In experiments on bulk LiCl (NaCl structure, Fm-3m), the band gap is 9.4 eV. Within HSE06+D3(BJ), wurtzite LiCl (11-20) (5.9 Å film) is found to have a calculated E_g of 7.05 eV.